Computed values

crystal, space group, case, method, remark, result
Co5Pt2, C2/m, (001) surface, r2SCAN meta-GGA, -, surface energy σ 2.03 J/m²
tetragonal Pd₆ScZr, #107, -, r2SCAN meta-GGA, -, "ρ(300 K) for 8 nm × 8 nm wire (r2SCAN, SOC-corrected where applicable) 19.7 micro-ohm cm; Drude relaxation time at room temperature 25.5 fs; phonon contribution to the resistivity at 77 K from Ziman's formula with the r2SCAN functional and any spin-orbit coupling (SOC) correction 2.54 micro-ohm cm; plasma energy ħω_p (r2SCAN) 3.45 eV; relative increase in electron-phonon resistivity with temperature at room temperature in r²SCAN (spin-orbit correction included, if any) 0.360 % per K; ratio of worst-direction to best-direction resistivity in r2SCAN, after any SOC correction 2.79"
Li3Au5S4, R-3m, (10-11) surface, r2SCAN meta-GGA, perhaps lowered by a distortion, surface energy σ 0.48 J/m²
orthorhombic Cd₃MgTe₄, #38, -, HSEsol, -, static dielectric constant κ 9.2
ScSbS3, R3c, (02-21) surface, r2SCAN meta-GGA, -, surface energy σ 0.50 J/m²
L12 Mg₃Sn, -, -, "r2SCAN, for the best-conducting or the mean polarisation", above a zero of ε1 at 1.03 eV that is too damped to count, ħω_p of the lowest plasmon (most conductive polarisation or polarisation average) 12.46 eV
CoAl3, P63/mmc, "(21-30) surface, no spin", r2SCAN meta-GGA, -, workfunction 4.41 eV
orthorhombic MoTi₃, #71, (103) surface, r2SCAN meta-GGA, -, workfunction 3.59 eV